CoPd2 (Immm), +2.25% biaxial strain in the (001) plane
functional: DFT (PBEsol)
m_L (most magnetic element): 0.108 μ_B
mean biaxial stress (tension positive): 7.062 GPa